Computed values

ScAs3Se6 (space group R3m, No. 160) by HSE06+D3(BJ) (remark: without LO-TO splitting) => top optical phonon 318 cm-1
TiFe2Co2Au (space group Imm2, No. 44), -1% biaxial strain in the (001) plane by CHGNet 0.3.0 (machine-learned potential) (remark: without LO-TO splitting) => top optical phonon 251 cm-1